DFT results

Compound & Space group & Case & Theory & Remark & Result \\
\hline
AuW & Pm-3m & - & DFT-PBEsol & - & average DOS within approximately ±0.2 eV of the Fermi level 1.239 states/eV per atom; Fermi velocity averaged over the Fermi surface 3.744 10⁵ m/s \\
LiAsO3 & R-3c & +0.5% biaxial strain in the (0001) plane & RPBE & - & calculated minimum direct band gap 2.568 eV \\
PbF2 & Fm-3m & +1.2% biaxial strain in the (001) plane & WC+SOC & doubtful & hole effective mass m$_{h}$* harmonically averaged over directions 4.826 m0 \\
ordered Hf$_{0.5}$Zr$_{0.5}$O$_{2}$ & P4/mmm & - & GW (G₀W₀@PBE) & - & calculated minimum direct band gap 4.787 eV \\